formula  symmetry  system  method  remark  result
a-InGaZnO4 obtained at a quenching rate of 3 K ps⁻¹  -  O atom (bonded to 3 In; 3.36 Å from the defect) at interstitial H (charge -1; as H on metal; nearest metals Ga at 1.7 Å, Zn at 1.8 Å, Ga at 2.5 Å, In at 2.9 Å and In at 3.2 Å)  HSE06 on r2SCAN geometries  such values missed their lab check; a learned potential made the glass; usually not the lowest form at this charge  C_Q(¹⁷O) 3.79 MHz
isolated neutral Zn–I atom pair  -  most stable electronic state found, E = 0 for the dissociated atoms  scalar-relativistic PBE0  not checked against measurements  two-body interaction energy at 2.2 Å separation -0.964 eV; two-body interaction energy at 2.4 Å separation -1.422 eV
V_O + S near the interface of a-SiO2 on a-InGaZnO4  -  0.8 Å from interface 1 on the amorphous InGaZnO4 side  DFT-HSE06  one site in one model; a lower structure may be missing; not checked against measurements  S binding energy at fixed charge state q = +2 (free-atom reference, positive = bound) 2.12 eV; energy required to remove the S atom to a free atom, with the Fermi level at the CBM of amorphous InGaZnO4 3.76 eV
cubic cobalt monoaluminide  Pm-3m, no. 221  free-standing (110) slab, 0.8 nm thick,, 4 atomic planes, ordered array of 8.9 N adatoms per nm² on the upper surface, at 300 K, current flow in the [001] direction  r2SCAN on rescaled PBEsol geometries  not checked against measurements  ballistic conductance per unit width 5.71 G₀/nm; area-specific ballistic conductance G_bal/A 0.555 ×10¹⁵ S/m²; bulk-normalized ballistic conductance per area 1.33; relative conductivity σ/σ_bulk (constant-τ approximation, same τ for both) 0.734; fraction of the adsorbate-free film's ballistic conductance along the same lattice direction 0.630
dissociative attachment process e + SbHCl → H + SbCl⁻ in the gas phase  -  -  ωB97M-V//ωB97X-D3(BJ)  not checked against measurements  0 K thermochemical limit for the reaction 0.97 eV
gas-phase reaction HfCpCl3 + C6H5OH → Hf(OC6H5)CpCl2 + HCl  -  second reactant: a molecular model of a phenolic hydroxyl; surface modeled: an oxidised carbon mask, or a resist  ωB97X-D3(BJ)  -  singlet TS entropy relative to isolated reactants (T = 298 K, p = 1 bar) -197.0 J/(mol K); ΔE_ZPE (singlet TS minus separated reactants) -8.7 kJ mol⁻¹
wurtzite gallium(III) nitride  -  oxygen–vacancy complex (ON–VGa), charge -1, spin 1/2, about C1 symmetry, nucleus: Ga with 4 N at 1.92 to 1.96 Å, 1.92 Å from the atom with the most spin  PBEsol on HSE06 geometries  -  ⁶⁹Ga quadrupolar coupling constant CQ 12.9 MHz; ∫(ρ↑ − ρ↓) dV over the atom's Voronoi cell -0.003 electrons
Σ25 (534)[11-2] symmetric tilt grain boundary in CsCl-type RuAl  -  -  DFT-PBEsol  not checked against measurements  separation work 4.57 J m⁻²
zincite (zinc(II) oxide)  -  zinc-site osmium (OsZn), q = +2  DFT-r2SCAN  -  Bader charge of one Zn atom 5.3 Å from the defect center 1.23 e
gaseous AlBrI2  -  name: bromodiiodoaluminium  PBE0-D3(BJ)//ωB97X-D3(BJ)  -  vertical IP 9.47 eV; adiabatic ionisation energy 9.34 eV
the gas-phase reaction ReCp(C2H4)(CO)2 → ReCp(CO)2 + C2H4  -  -  r2SCAN-D4//PBE0-D3(BJ)  not checked against measurements  bond dissociation enthalpy at 298 K 222.1 kJ mol⁻¹
otherwise Cl-passivated Si(001)-2×1 surface  -  reaction C2H2(g) → C2H2* (addition to dangling bonds; one C atom bonds to each site) at the two atoms of one dimer (bare Ge and bare Ge), 2.36 nm² simulation cell  HSE06-D3(BJ)//r2SCAN+rVV10  not checked against measurements  reactant adsorption energy (negative if bound) -0.80 eV; energy of reaction, from isolated reactants to product -2.34 eV
the sublimation Ga2(C6H9F3NO)2(Me)4(s) → Ga2(C6H9F3NO)2(Me)4(g) (C6H9F3NO has SMILES CC(C)(C)N=C([O-])C(F)(F)F)  -  molecular crystal, space group P21/c, 2 formula units per primitive cell, hypothetical packing copied from the Al analogue, an ordered model of a disordered crystal  r2SCAN+rVV10//rev-vdW-DF2  the same calculation in rev-vdW-DF2 missed its lab check on differences between like compounds  electronic sublimation energy (no vibrational corrections) 131.6 kJ mol⁻¹; approximate solid-to-gas enthalpy change at 298 K (static energy change − 2RT) 126.6 kJ mol⁻¹
decomposition of adsorbed Al(CH3)2 to adsorbed Al(CH3) and adsorbed CH3 on the Cu(111) surface  -  -  rev-vdW-DF2  this method puts whole depositions too far uphill  reaction energy for separately adsorbed reactants and products 0.26 eV
ZrO2 (polar orthorhombic Pca2₁) doped with Y on 6.25% of the cation sublattice and charge-balanced by vacancies on 1.56% of O sites  -  (111) film with εxx = εyy = +2% in the film plane, one Zr30Y2O63 SQS supercell, all polar units switched together via the tetragonal phase  HSE06 on r2SCAN+rVV10 geometries  the tetragonal structure is distorted  theoretical E_gap (at the transition state) 5.1 eV
an O vacancy near the interface of amorphous Al2O3 on amorphous InGa3Zn2O8  -  2.4 Å into the amorphous InGa3Zn2O8 from interface 1, at a site bonded to 2 Ga + 2 Zn  DFT-r2SCAN  one site in one model; includes a wider rearrangement of the stack; not converged with the cell's size; a lower structure may be missing; the same calculation in HSE06 missed its lab check  effective correlation energy U for defect charge q = +1 -0.52 eV
3R-molybdenum(IV) sulfide  -  sulfur-site oxygen (OS), 3a site, 3-fold coordinated by Mo, average neighbour distance 2.40 Å, with elemental reservoirs  r2SCAN+rVV10 with HSE06 band edges  not checked against measurements  defect formation enthalpy with the Fermi energy at midgap -1.23 eV; most stable charge state with the Fermi level at midgap 0.00 e
gas-phase dissociation SiMeF3 → SiF3 + CH3  -  -  B2GP-PLYP-D3(BJ)//ωB97X-D3(BJ)  not checked against measurements  dissociation energy at 0 K 4.27 eV
the gas-phase dissociation IrF4⁺ → IrF3 + F⁺  -  -  ωB97M-V//ωB97X-D3(BJ)  not checked against measurements; a ground state's spin is unsure  dissociation energy at 0 K 8.93 eV
InAs:C (F-43m, N_C = 5.6×10²⁰ cm⁻³, 3.12% of As sites)  -  neutral dopants in a periodic supercell, lattice constants fixed at the undoped r2SCAN+rVV10 values, without SOC  TASK on r2SCAN geometries  the same calculation in HSE06 missed its lab check  increase in the optical absorption threshold energy 0.245 eV; optical effective mass of holes m*_opt 0.475 m0; unscreened plasma frequency 1.27 eV
gas-phase dissociative ionization e⁻ + SiEt(NMe2)2 → Si(NMe2)2⁺ + C2H5 + 2 e⁻  -  -  ωB97M-V//ωB97X-D3(BJ)  not checked against measurements  0 K thermochemical limit for the reaction 9.03 eV
CoSi2(110) slab with Co/Si termination and a PF3 adsorbate layer  -  periodic surface cell of 1.21 square nanometres  rev-vdW-DF2  at best metastable in rev-vdW-DF2; a forced packing, past saturation  work function for an areal density of 6.6 adsorbates per nm² 5.69 eV; average Bader charge per adsorbate at a coverage of 6.6 nm⁻² -0.21 e
SiMe3(NEt2) adsorbed on β-Si3N4(0001) with 6.0 NH2 and 6.0 NH per nm²  -  adsorbed as the whole molecule, 0.67 per square nanometre  r2SCAN+rVV10  -  shortest N-H···N hydrogen bond length, from surface H to acceptor N 2.38 angstrom
[In(C6H6O7)(H2O)4]⁺(aq)  -  pentagonal bipyramidal, singlet, ligand bound by 1 alcohol OH and 2 carboxyl O, protonated at carboxyl O and coordinated alcohol O; ligand, in any protonation state: citrate  ωB97M-V/SMD//B3LYP-D4 with no outer waters  -  In IAO atomic charge 1.62 e; intrinsic atomic orbital charge on the citrate ligand -1.30 e; mean net charge per inner-sphere water molecule in the intrinsic atomic orbital basis 0.17 e; max q_IAO(H) 0.445 e